Calculated properties

Calculations on monoclinic TlBiP2S6 (#4) with r2SCAN+rVV10 yield a volumetric mass density of 4.65 g/cm³, a formation energy ΔEcp relative to the most competing phases of -17 meV/atom and a cohesive energy Ec of 3.48 eV/atom.
Calculations on monoclinic copper iron disulfide (CuFeS2) (#8) with r²SCAN yield a maximum local moment m_max of 3.36 μ_B, a Js of 0.00 T and a ferromagnetic stabilization energy relative to the lowest competing magnetic order of -312 meV per magnetic atom. Measurements on CuFeS2 (I-42d) find an ordered moment of 3.85 μB (for Fe).
With r²SCAN, we obtain for tetragonal ThCo2Be2 (#139) a net magnetic moment μ of 0.0 Bohr magnetons per atom.
Calculations on rhombohedral Tl2Mg(CO3)2 (#148) with r2SCAN+rVV10 yield a net magnetic moment μ of 0.0 Bohr magnetons per atom.
Calculations on orthorhombic Cs3BAs2 (#71) with PBE yield a net magnetic moment μ of 0.0 Bohr magnetons per atom.
With PBE, we obtain for half-Heusler VCoSb a ΔEf of -0.2 eV/atom.
With the free ion's multiplets, we obtain for SmHg2Ga2 (I4/mmm) a μ_eff (free f ion, 300 K) of 1.6 μ_B.
With r2SCAN+rVV10, we obtain for orthorhombic BaIn2Te4 (#66) a B0 of 24 GPa.
With r²SCAN, we obtain for Rb4Cu2Fe4O9 (C2) a net magnetic moment μ of 0.0 Bohr magnetons per atom.
With PBE, we obtain for cubic U5Ru6Ge6 (#229) a net magnetic moment μ of 0.5 Bohr magnetons per atom.
With r²SCAN, we obtain for orthorhombic KRh(CN)2 (#63) a net magnetic moment μ of 0.0 Bohr magnetons per atom.
With r²SCAN, we obtain for AlNbO4 (Cmc21) a calculated bandgap of 3.3 eV.
Calculations on cubic rubidium fluoride (RbF) (#221) with r²SCAN yield a B0 of 37 GPa. Experimentally, RbF (Fm-3m) has a bulk modulus of 26.2 GPa.
With HSE06, we obtain for tetragonal AgIn5Po8 (#111) a calculated bandgap of 0.3 eV.
With DD-RSH-CAM with spin-orbit coupling, we obtain for rhombohedral RbK2Ag3As2 (#166) a calculated bandgap of 2.0 eV.
With PBE, we obtain for BaUN2 (P63/mmc) a net magnetic moment μ of 0.4 Bohr magnetons per atom.
Calculations on Mg5GeAs2 (R-3m) with HSE06 yield a calculated Eg^dir of 1.35 eV.
With r²SCAN, we obtain for orthorhombic IrBi2 (#62) a net magnetic moment μ of 0.0 Bohr magnetons per atom.
With r²SCAN, we obtain for tetragonal YPt4Al4 (#129) a volumetric mass density of 10.87 g/cm³, a formation energy ΔEcp relative to the most competing phases of 41 meV/atom, a cohesive energy Ec of 5.72 eV/atom and a DOS at EF of 0.45 per eV per atom.
Calculations on orthorhombic BaAg (#62) with r²SCAN yield a volumetric mass density of 5.63 g/cm³, a formation energy ΔEcp relative to the most competing phases of -29 meV/atom, a cohesive energy Ec of 2.72 eV/atom and a DOS at EF of 0.66 per eV per atom. Experimentally, it has a density of 5.68 g/cm³ (FeB type, X-ray diffraction).
With r2SCAN+D4, we obtain for triclinic P2O2Cl2F2 (#2) a net magnetic moment μ of 0.0 Bohr magnetons per atom.
With PBE0, we obtain for NaLuCdF6 (P3) a calculated bandgap of 8.1 eV.
With r²SCAN, we obtain for orthorhombic CeWFeB6 (#44) a B0 of 226 GPa.
With r2SCAN+rVV10, we obtain for K3LuV2O8 (P-3m1) a volumetric mass density of 3.97 g/cm³, a formation energy ΔEcp relative to the most competing phases of -36 meV/atom and a cohesive energy Ec of 5.69 eV/atom.